Calculated properties

Calculations on a 2D slab of BiSbGa₂Te₆ [Pm] (1-layer slab) with DFT-LDA (remark: doubtful: it includes the strain energy of another functional's geometry) yield a formation energy of -0.12 eV atom⁻¹.
With HSE, we obtain for a neutral lithium antisite on the zinc site (Li_{Zn}) (10-fold site) in Li₂Zn₂PAs [R3m] (+1.2% biaxial strain in the (0001) plane (cubic {111}), 24-atom supercell) (remark: doubtful) a total spin moment ms of the cell of 0.249 μB and a maximum atom-resolved spin moment of 0.042 μB.